Within DFT-r2SCAN, GeSi7Ti4 in I212121 is found to have a r2SCAN-calculated λ × mean-squared phonon energy of 327 meV² and a logarithmic average phonon frequency ω_log of 29.2 meV.

Within DFT-r2SCAN, CsMgScSe3 in Cmcm is found to have a formation energy per atom of -1.72 eV per atom.

Bi4O7 in P-1 was studied in DFT-HSE06, where its optical dielectric constant equals 5.42, its lowest zone-centre optical mode frequency equals 44 cm^-1 and its highest Γ-point phonon frequency including LO–TO splitting equals 684 cm^-1.

Fe11Co5 in Pm-3m was studied in phonons alone in PBEsol, with the spins held in order, at 300 K, where its electron-phonon resistivity ρe-ph at T = 300 K equals 3.43 μΩ cm and its electron MFP for e-ph scattering ℓe-ph(300 K) equals 42.4 nm.

Within DFT-r2SCAN, AsGaInP in R3m is found to have a theoretical density of 4.97 g cm⁻³, an energy relative to competing phases of 90 meV atom⁻¹ and a crystal binding energy relative to isolated atoms of 3.24 eV per atom.

Hg2WO4 in C2/c (temperature: 900, bands: hse06, doping: 19) was studied in r2SCAN's bands fitted to HSE06's (with spin-orbit coupling), where its HSE06+SOC band gap of the bands used (negative for band overlap) equals 2.76 eV.

Within DFT-r2SCAN, Hf4N4Nb in I4/m is found to have a redness minus yellowness (a* − b*) of -5.8.

Within DFT-r2SCAN, BN4Zr5 in I4/m is found to have a formation energy per atom of -1.72 eV per atom.

Within DFT-r2SCAN, BaPo in Fm-3m is found to have a r2SCAN-BTE κl ∥ a at 300 K of 5.60 W m-1 K-1, a κL along b at 300 K (r2SCAN, phonon BTE) of 5.60 W m-1 K-1, a κL along c at 300 K (r2SCAN-BTE) of 5.60 W m-1 K-1, a MFP below which phonons contribute 50% of κ_lat at 300 K (r²SCAN, BTE) of 31.3 nm, a directionally averaged lattice thermal conductivity κl at 300 K for a monoisotopic composition (Peierls–Boltzmann equation, r2SCAN) of 5.61 W m-1 K-1 and a 4-phonon to total scattering rate ratio for heat-carrying modes (phonon BTE, r2SCAN, 300 K) of 19.0 %.

Within DFT-r2SCAN, Bi2Nb3O14Sr3 in P-1 is found to have a volume per atom of 15.7 Å3/atom.

CdIn3AsTe4 in P1 was studied in r2SCAN+rVV10, where its volume per atom equals 33.6 Å3/atom.

N3YZr2 in P-3m1 was studied in phonons alone in PBEsol, at 300 K, where its electronic mean free path ℓ at T = 300 K equals 7.5 nm.

Cl6HfV in P-31c was studied in r2SCAN+U+rVV10 (remark: without scattering by spins), where its a-axis lattice thermal conductivity κ_lat at 300 K (r2SCAN+U, phonon BTE) equals 3.06 W m-1 K-1, its b-axis lattice thermal conductivity κl at T = 300 K from Boltzmann transport theory at the r²SCAN+U level equals 3.06 W m-1 K-1, its lattice thermal conductivity along the c axis at 300 K (BTE, r2SCAN+U) equals 0.75 W m-1 K-1, its average lattice thermal conductivity of the isotopically pure crystal at 300 K (BTE, r2SCAN+U) equals 2.31 W m-1 K-1 and its lattice thermal conductivity κl along the highest-conductivity direction at 300 K, calculated using r²SCAN+U with a dispersion correction equals 3.06 W m-1 K-1.

Hg5STe4 in P3m1 (carriers: electrons) was studied in DFT-HSE06, where its smallest principal electron effective mass (HSE06) equals 0.33 mₑ, its effective mass m* of electrons along the axis of largest mass from the HSE06 hybrid functional equals 1.39 mₑ, its assured electron DOS mass mde calculated with the HSE06 hybrid functional equals 0.54 mₑ, its electron Fermi-surface complexity factor calculated with the HSE06 hybrid functional equals 1.3, its assured electron Fermi-surface complexity factor Nv*K* at the HSE06 level equals 1.3 and its minimum vertical separation between the two lowest conduction bands near the CBM (HSE06) equals 0.19 eV.

Within r2SCAN+rVV10, Co4Ni3 in R-3m is found to have a compression modulus of 232 GPa.

Within DFT-r2SCAN, Cr4InS8 in F-43m is found to have a formation energy per atom of -0.93 eV per atom.

La4O4S2Se in Amm2 was studied in DFT-r2SCAN, where its theoretical density equals 5.60 g cm⁻³, its energy relative to competing phases equals 2 meV atom⁻¹ and its crystal binding energy relative to isolated atoms equals 6.37 eV per atom.

Ba3CrSe5 in P63/mcm was studied in DFT-r2SCAN, where its width of the transparency window above the lowest plasmon equals 0.00 eV, its hyperbolic bandwidth equals 1.14 eV, its chroma √(a*² + b*²) equals 4, its L* value equals 55, its a* equals -3 and its b* value equals 3.

Within DFT-r2SCAN, the (011) surface of Co2GeAs in P21/c (no spin) is found to have a surface energy σ of 1.71 J/m².

CuMg2GaSe4 in I-42m was studied in Boltzmann equation in r2SCAN, where its ratio of coherence conductivity κc to total lattice thermal conductivity κL at 300 K (BTE with the r2SCAN functional) equals 2.07 %, its κL anisotropy (max/min) at 300 K from the r²SCAN phonon BTE equals 1.08, its smallest principal value of the lattice thermal conductivity tensor at 300 K from the Boltzmann transport equation with r²SCAN equals 5.49 W m-1 K-1, its mode-averaged phonon linewidth normalized by frequency at 300 K with the r2SCAN meta-GGA equals 1.6 % and its Tr(κL)/3 at 300 K from DFT (r2SCAN) and the Boltzmann transport equation equals 5.77 W m-1 K-1.

Within r2SCAN+rVV10, Ag3Nb7O19 in P63/m is found to have a theoretical density of 6.10 g cm⁻³, an energy relative to competing phases of 34 meV atom⁻¹ and a crystal binding energy relative to isolated atoms of 6.31 eV per atom.

Zr5Sb3O in P63/mcm was studied in DFT-PBEsol, where its theoretical density equals 8.11 g cm⁻³, its energy relative to competing phases equals 56 meV atom⁻¹ and its density of states at the Fermi energy equals 0.43 per eV per atom.

Within r2SCAN+rVV10, from the Fermi surface, Mg4ZnIn3 in P4/mmm is found to have a ⟨ωp⟩ of 8.80 eV.

Within r2SCAN+rVV10, from the optical spectrum, LiSb4Te7 in P-3m1 (wavelength: 750, thickness: 10) is found to have a free-carrier plasma energy of 1.69 eV.

Within r2SCAN+rVV10, HgMgS4Zn2 in I-42m is found to have a magnetic moment of 0.00 Bohr magnetons per atom.

Within r2SCAN+rVV10, Pd2Zr in Immm is found to have a modulus of elasticity in shear of 39 GPa and an elastic modulus (E) of 107 GPa.

Within r2SCAN, harmonic, Ge6La2Zn3 in Cmcm is found to have a highest phonon frequency calculated with r2SCAN of 246 cm^-1, a lowest phonon frequency at cell-doubling wave vectors from r2SCAN (negative values denote imaginary modes) of 36 cm^-1, a high-to-low edge ratio of the lowest-lying vibrational band gap at the r2SCAN level (1 if no gap opens) of 1.07, a 1D u_rms(Ge) at 0 K (r2SCAN) of 0.0423 Å, a r2SCAN Ge-projected mean phonon frequency ⟨ω⟩ of 156 cm^-1 and an average force constant of the Ge atoms from the r2SCAN meta-GGA of 119 N/m.

La2O9Si3 in P63/m was studied in r2SCAN0, where its magnetic moment equals 0.00 Bohr magnetons per atom.

T2-Al2C2Mg in P-3m1 was studied in DFT-HSE06, where its computed band gap equals 2.50 eV.

N2NaNb in R-3m was studied in DFT-r2SCAN, where its formation energy per atom equals -0.99 eV per atom.

Within DFT-r2SCAN, CNbZr3 in C2/m is found to have a compression modulus of 136 GPa.

Hf2NO in R-3m was studied in optB86b-vdW, where its volume per atom equals 11.7 Å3/atom.